Calculations on a stack of monoclinic ZrO2(010) between TiN(001) electrodes (interface (1)) with r²SCAN (remark: one small model of the interface; the same calculation in HSE06 failed its lab check) yield a metal–dielectric conduction band offset (CBO) relative to EF of 0.38 eV.
Calculations on a two-atom system of uncharged Si and Re in free space (lowest electronic state found, interaction energy divided by the bare nuclear Coulomb repulsion) with scalar-relativistic r2SCAN (remark: not checked against measurements) yield a ratio of the interatomic potential to the unscreened nuclear Coulomb repulsion at 0.6 Å of 0.0324, a ratio of the interatomic potential to the unscreened nuclear Coulomb repulsion at 0.7 Å of 0.0223 and a ratio of the interatomic potential to the unscreened nuclear Coulomb repulsion at 0.8 Å of 0.0157.
With r2SCAN+rVV10, we obtain for the reaction Ge-S + HF → Ge-F + H-S of one molecule with one Ge-S bond in glassy GeS2 (at one 2.14 Å bond picked for a low product, with the attacked Ge bonded to 3 S, and the leaving S to 2 Ge at an angle of 100° to the bond, in the product) (remark: a learned potential made the glass; the molecule splits at another bond first; the attacked bond doesn't fully break) an internuclear distance r between the attacked germanium and the leaving sulfur of 2.33 Å, a r(Ge_attacked–F_molecule) of 1.74 Å, a distance of the transferred hydrogen atom from the molecule's fluorine atom of 2.73 Å and a distance between the leaving-group sulfur and the transferring hydrogen of 1.36 Å.
Calculations on the etch step (*Si)3Si• + Cl2(g) → (*Si)3SiCl + Cl(g) (the dangling bond taking Cl from Cl2) on H-Si(111) surface with each top Si atom singly terminated (supercell cross-section 1.15 nm²) with RPBE//r2SCAN+rVV10 (remark: r2SCAN+rVV10 missed its lab check on barriers; no saddle was found; other bonds change too; semilocal DFT tends to lower or remove radicals' barriers; the barrier from the intact adsorbed state is unknown) yield a largest forward energy span between any two states of the reaction profile, including desorption of 1.14 eV.
With harmonic transition-state theory on rev-vdW-DF2, we obtain for boron-assisted abstraction MoO2Br2* + B* → MoO2Br* + BBr* on Mo(110) precovered with 23.2 B per nm² (cell cross-section 1.12 nm^2) (remark: this method missed its lab check on clean surfaces' barriers; only an estimate, as no saddle converged; may be too fast, as any rise to the separated fragments isn't counted) a log10 of the forward rate constant in site⁻¹ s⁻¹ at 200 °C and unit coverages of 12.1, a log10 of the forward rate constant in site⁻¹ s⁻¹ at 300 °C and unit coverages of 12.0 and a log10 of the forward rate constant in site⁻¹ s⁻¹ at 400 °C and unit coverages of 11.9.
Calculations on the mean line of the regular O atoms inside the amorphous SiO2 in a stack of SiO2/Si(001) (model 4) with r2SCAN ΔSCF on HSE06 geometries (remark: one small model of the interface) yield an O 1s BE (vs. Si VBM, calibrated to one measured peak) of 532.61 eV.
Calculations on interstitially incorporated C close to where the SiO2 film meets the 4H-SiC(11-20) substrate (0.9 Å into the 4H-SiC from interface 1, bonded to 1 C + 2 Si at charge +2, bonded to 1 C + 3 Si at charge -2) with r²SCAN (remark: one site in one model; a lower state of another sort isn't counted; the defect moves or rebonds away from this site; the same calculation in HSE06 missed its lab check) yield a U_eff = E(q+1) + E(q−1) − 2E(q) at q = +1 of 0.95 eV and a U_eff = E(q+1) + E(q−1) − 2E(q) at q = 0 of 2.37 eV.
Calculations on the aqueous etch step in which HF breaks the Si-O bond of the Hf-silicate cluster Si(OH)3-OHf(OH)3 (3 extra explicit H2O, [etchant] = 1 M, associative pathway) with ωB97M-V/SMD//B3LYP-D4 (remark: this method missed its lab check; includes the metal's uptake of water; the metal may hold too few waters; forms with a further bridge, which can be much lower, were left out) yield a relative electronic energy of the pre-reactive complex (separated reactants set to zero) of -140.0 kJ/mol, a relative electronic energy of TS1 (Si–F bond forming, separated reactants = 0) of -108.6 kJ/mol, an electronic energy change from the separated reactants to the first intermediate (adduct) of -116.6 kJ/mol, a TS2 electronic energy (2 × H transfer, vs. free reactants) of -80.0 kJ/mol, a ΔE_elec of INT2 (adduct) vs. separated reactants of -131.6 kJ/mol and an electronic energy of the silicon–oxygen bond cleavage transition state (TS3) referenced to the infinitely separated reactants of -101.9 kJ/mol.
Calculations on an O atom (bonded to 3 In; 2.85 Å from the defect) at an O vacancy (charge 0; the missing O was bonded to 1 In and 2 Ga; nearest metals Ga at 2.0 Å, In at 2.1 Å, Ga at 2.3 Å, In at 2.4 Å and In at 3.2 Å) in a-InGaO (In:Ga = 2:1) with r²SCAN (remark: not checked against measurements; a learned potential made the glass; with the core hole its sign may differ) yield an O 1s binding energy shift without final-state effects, relative to the O average in the defect-free film of -0.25 eV and an O 1s binding energy shift in the initial-state approximation, relative to the same atom without the defect of 0.16 eV.
Calculations on an O atom (of a hydroxyl; neighbours Ga at 1.88 Å (which has 4 O), Zn at 1.93 Å (4 O); H at 1.005 Å; 1.0 Å from the defect) at interstitial H (charge +1; as a hydroxyl; nearest metals Ga at 2.5 Å, Zn at 2.5 Å, Zn at 2.9 Å, In at 3.1 Å and In at 3.4 Å) in reduced-density amorphous InGaZnO4 (ρ = 5.24 g cm⁻³) with r2SCAN with half a core hole (remark: such values missed their lab check; a learned potential made the glass) yield a chemical shift of the O K absorption edge onset vs. the same atom with the defect absent of 2.05 eV and an O K-edge XAS centroid shift vs. the same atom in the defect-free structure of 1.41 eV.
With ωB97M-V//r2SCAN+rVV10, we obtain for tricarbonyl(trimethylenemethane)ruthenium adsorbed on a full inhibitor layer of HCOOH (bound by HCOOH + OH* → CHO2* + H2O; 4.1 per nm²), less one molecule per cell, on OH-terminated amorphous SiO2 (4.1 OH nm⁻²) (simulation cell cross-section 1.45 nm²) (remark: not checked against measurements; one patch of a glass that a learned potential made; the slab has a lower form) an E_ads of the molecule (negative = bound) of -0.63 eV.
With PBE0-D3(BJ)/SMD//B3LYP-D4, we obtain for the aqueous cleavage of the Ge-Si bond of Ge(SiH3)(OH)2-SiH3 (a cluster model of SiGe) by HF2⁻ (no further explicit waters, etchant at 1 mol/L, associative path) (remark: this method missed its lab check; with so few waters the separated reactants lie too high, so the etchant seems too reactive; ωB97M-V's barriers for Ge and SiGe are far above those from measured etch rates) an effective activation Gibbs energy at 25 °C (maximum rise above the lowest preceding minimum, reactants included) of 120.0 kJ/mol and a log10 of the Eyring rate constant per bond (s⁻¹) at 25 °C and 1 M etchant of -8.2.